InP(001)-(2×2), H-covered, reaction Al(CH3)3(g) + H* → Al(CH3)2* + CH4(g) (exchange with a surface group; the molecule's C atom bonds to the surface group's H atom, and the rest of the molecule stays on the surface) at a surface P atom, one H on each dimer, 1.39 nm² cell
functional: r²SCAN+rVV10
d(C–H) at the TS (bond formed): 1.50 Å
R(Al-C) in the transition-state geometry, bond broken: 2.11 Å
R(P-H) in the transition-state geometry, bond broken: 1.67 Å
lower bound on the TS imaginary frequency: 984 cm-1

clean copper (111) surface, reaction C2H5O* → C2H4O + H* at a full inhibitor layer of ethanol (bound by EtOH → C2H5O* + ½ H2; 4.7 per nm²), 1.48 nm² cell
functional: r²SCAN+rVV10
C–H separation at the saddle point for the bond that breaks: 1.67 Å
O-Cu interatomic distance at the TS geometry (min. of 3 bonds broken in the reaction): 2.02 Å
longest oxygen–copper distance in the transition state among the 3 such bonds broken in the reaction: 3.12 Å
lower bound on the imaginary frequency of the transition state: 801 cm-1
ZPE contribution to the barrier height: -0.23 eV

clean molybdenum (110) surface, reaction pyridine → C5H4N* + H* (by C-H scission), 1.12 nm² cell
functional: r²SCAN+rVV10
C–H separation at the saddle point for the bond that breaks: 1.66 Å
lower bound on the imaginary frequency of the transition state: 1086 cm-1
zero-point vibrational energy (ZPVE) correction to the transition-state energy vs separated reactants: -0.25 eV

otherwise Cl-terminated Si(001)-(2×1), reaction CH3* + H* → CH4(g) (recombinative desorption) at the two atoms of one dimer (Si-CH3 and Si-H), 2.36 nm² cell
functional: r²SCAN+rVV10
remark: the reference surface relaxed to a lower form
TS bond length of the new C-H bond: 1.38 Å
saddle-point distance R(Si···C) of the bond broken in the reaction: 2.10 Å
saddle-point distance R(Si···H) of the bond broken in the reaction: 1.99 Å
TS imaginary frequency (lower bound): 1202 cm-1